Computed values

PBE0-D3(BJ) gives the gas-phase reaction Cd(NH2)2 → Cd(NH2) + NH2 a R(Cd-N_LG) in the reactant, LG = leaving group of 2.005 angstrom, a total Mayer-Wiberg bond order to the leaving ligand of 0.58, a relaxed force constant of the dissociating bond of 245 N/m, an atoms-in-molecules (AIM) charge on the leaving ligand in the reactant of -0.49 e and a vertical electronic dissociation energy (unrelaxed fragments) of 298 kJ mol⁻¹.

PBE0-D3(BJ) predicts that the gas-phase reaction Cd(NMe2) → Cd + NMe2 has a R(Cd-N_LG) in the reactant, LG = leaving group of 2.363 angstrom, a total Mayer-Wiberg bond order to the leaving ligand of 0.41, a relaxed force constant of the dissociating bond of 14 N/m, an atoms-in-molecules (AIM) charge on the leaving ligand in the reactant of -0.22 e and a vertical electronic dissociation energy (unrelaxed fragments) of 20 kJ mol⁻¹.